Calculations on a free-standing (010) slab of antipolar orthorhombic (Pbca) Hf0.5Zr0.5O2 with 6 cation layers (2 NH-for-O substitution(s) per 51 Å² surface cell on each side, layer-by-layer Hf/Zr ordering, indices of the 10.0 × 5.2 × 5.1 Å bulk cell) with PBEsol on r2SCAN+rVV10 geometries (remark: not checked against measurements) yield a surface energy (mean of both faces, relative to the crystal and free NH3 and H2O at 0 K) of 2.19 J/m², an energy relative to the bulk monoclinic (P21/c) phase and free NH3 and H2O at 0 K of 619.4 meV per cation and an energy of the crystal that it was cut from relative to the bulk monoclinic (P21/c) phase of 40.9 meV per cation.
Calculations on a free-standing (010) slab of antipolar orthorhombic (Pbca) HfO2 with 6 cation layers (10.0 × 5.2 × 5.0 Å cell setting, +3% equibiaxial strain, adsorbate-free) with PBEsol on r2SCAN+rVV10 geometries (remark: not checked against measurements; it may have no barrier to the lower form; only metastable) yield a surface energy (mean of both faces, relative to the equally strained crystal) of 1.46 J/m², an energy relative to the bulk monoclinic (P21/c) phase without strain of 522.4 meV per cation and a magnitude of the difference between its faces' vacuum levels of 0.00 eV.
With PBEsol on r2SCAN+rVV10 geometries, we obtain for a free-standing (111) film of 5 cation layers cut from cubic (Fm-3m) ZrO2 (at +3% biaxial strain, bare, held to its symmetry) (remark: not checked against measurements; keeps its phase only while its symmetry is held) a surface energy (mean of both faces, relative to the equally strained crystal) of 1.26 J/m², an energy relative to the bulk monoclinic (P21/c) phase without strain of 575.7 meV per cation and a magnitude of the difference between its faces' vacuum levels of 0.00 eV.